First-principles data

AlGaMgS3Se (Cm) / SOGGA (remark: doubtful) / hole effective mass (harmonic mean over directions) 1.247 m_e
NaBa2Sr2B3N6 (Fmmm), on the lattice of NaSr2Pb2B3N6 / DFT-r2SCAN / hole effective mass (harmonic mean over directions) 0.740 m_e
PtS (P4_2/m) / DFT-r2SCAN (remark: doubtful) / hole effective mass (harmonic mean over directions) 0.699 m_e
Pb2Sn2SSe3 (P3m1), P = 4.5 GPa / DFT-PBEsol (remark: doubtful: the gap is so narrow that the bands may be inverted) / hole effective mass (harmonic mean over directions) 0.115 m_e
Cd3Al2Se6 (R3) / DFT-PBEsol / hole effective mass (harmonic mean over directions) 0.509 m_e
InAsS (C2/m) / r2SCAN+D3(BJ) / hole effective mass (harmonic mean over directions) 0.992 m_e / isotropic shear modulus μ (Hill approximation) 12.01 GPa / polycrystalline Young's modulus (Hill) 30.33 GPa / Poisson's ratio (Voigt–Reuss–Hill average) 0.263
C10H4N4S4 (P2_1/c) / DFT-r2SCAN (remark: doubtful) / hole effective mass (harmonic mean over directions) 1.140 m_e
C6H12Se2 (P-1), at 2 GPa / r2SCAN+D3(BJ)-ATM (remark: doubtful) / hole effective mass (harmonic mean over directions) 3.362 m_e